Computed values

At the DFT-PBE level, a Cl-on-S substitution (site 4 of 5) in ZnS (space group Cm, #8) (on 1 of 15 sublattice sites) (remark: doubtful) shows a substitutional energy of 1.54 eV.

According to WC, a Fe-on-Ga substitution (site 2 of 3) in Ga3In2PAs4 (space group Cm, #8) (on 1 of 9 sublattice sites) (remark: doubtful: it includes the strain energy of another functional's geometry) has a substitutional energy of 1.82 eV.

At the r²SCAN+D3(BJ) level, a Bi-on-Te substitution (3-fold site) in Te6O11Br2 (space group Cmcm, #63) (on 1 of 12 sublattice sites) shows a substitutional energy of 0.30 eV.

According to SCAN, a Se-on-S substitution (site 4 of 4) in Mo3WS8 (space group Pmm2, #25) (on 1 of 16 sublattice sites) (remark: doubtful: it includes the strain energy of another functional's geometry) has a substitutional energy of 0.42 eV.

According to DFT (LDA), S substituting for Se in CdIn2Se4 (space group P-42m) (1 in 16) has a substitutional energy of -0.24 eV.

According to DFT-PBEsol, a Fe-on-Ir substitution in Ir3ThB2 (space group P6/mmm, #191) (on 1 of 18 sublattice sites) has a substitutional energy of 0.58 eV.

According to DFT-PBEsol, an O-on-N substitution (next to 3 Hf and 3 Nb) in Nb4ZrHf3N8 (space group P-6m2, #187) (on 1 of 16 sublattice sites) has a substitutional energy of -1.00 eV.

According to PBE+D3(BJ), a Sn-on-W substitution in WSeTe (space group P6_3mc, #186) (doped at 1 in 8, biaxially strained by -1.5% in the (0001) plane) has a substitutional energy of 3.42 eV.

According to MACE-MPA-0 (machine-learned potential), a Bi-on-Ir substitution (site 2 of 2) in Ir3RuO8 (space group Cmmm, #65) (on 1 of 6 sublattice sites) has a substitutional energy of -0.02 eV.

According to vdW-DF-cx, Sb substituting for W (site 2 of 2) in W2Mo2S7Se (space group Cm) (1 in 4) (remark: doubtful: it includes the strain energy of another functional's geometry) has a substitutional energy of 5.58 eV.

According to DFT-PBE, a Sn-on-Al substitution (site 2 of 2) in Al2GaInO6 (space group R3, #146) (on 1 of 8 sublattice sites) (remark: doubtful: it includes the strain energy of another functional's geometry) has a substitutional energy of 5.29 eV.

At the DFT-PBEsol level, a Sb-on-Sn substitution in SnAl3Y2Si (space group Cm, #8) (on 1 of 4 sublattice sites) shows a substitutional energy of -0.18 eV.

According to PBE+D3(BJ), I substituting for Te in IrTe2 (space group P-3m1) (1 in 18) has a substitutional energy of -0.05 eV.

At the MACE-MPA-0 (machine-learned potential) level, S substituting for Cl in zinc-blende CuCl (space group F-43m) (1 in 16) shows a substitutional energy of 0.16 eV.

According to MACE-MPA-0 (machine-learned potential), a Zn-on-Si substitution (site 2 of 2) in Pd2Si (space group P31m, #157) (on 1 of 9 sublattice sites) has a substitutional energy of 1.09 eV.

At the DFT-PBE level, a Te-on-As substitution in Al6AsP2Sb3 (space group Cm, #8) (on 1 of 4 sublattice sites) (remark: doubtful) shows a substitutional energy of 0.64 eV.

According to PET-OMat-S+D3(BJ) (machine-learned potential), Ge substituting for Si in Cs2SiF6 (space group Fm-3m) (1 in 4) has a substitutional energy of 3.45 eV.

According to PBE+D3(BJ), Mo substituting for W (next to 6 S) in WSSe (space group P-6m2) (1 in 8) has a substitutional energy of -0.20 eV.

According to DFT-PBE, a Te-on-As substitution (site 2 of 2) in Al4PAs3 (space group Pmm2, #25) (on 1 of 12 sublattice sites) (remark: doubtful: it includes the strain energy of another functional's geometry) has a substitutional energy of 1.26 eV.

According to DFT-PBE, a P-on-Ge substitution in Sn7Ge (space group P-43m, #215) (on 1 of 4 sublattice sites) has a substitutional energy of 0.34 eV.

At the DFT-PBE level, a Ga-on-Mn substitution in ZrMnO3 (space group R3c, #161) (on 1 of 8 sublattice sites) shows a substitutional energy of 1.45 eV.

At the AM05 level, a Li-on-Zn substitution in Zn2C (space group Pnnm, #58) (on 1 of 16 sublattice sites) (remark: doubtful: it includes the strain energy of another functional's geometry) shows a substitutional energy of -0.47 eV.

According to DFT-PBE, an Y-on-Hf substitution (4-fold site) in SnHf2SiO8 (space group I-4m2, #119) (on 1 of 4 sublattice sites) (remark: doubtful: it includes the strain energy of another functional's geometry) has a substitutional energy of 2.25 eV.

At the PET-MAD-S 1.6 (machine-learned potential) level, a B-on-C substitution (site 1 of 6) in MoSi2C3 (space group P3m1, #156) (on 1 of 24 sublattice sites) shows a substitutional energy of 0.60 eV.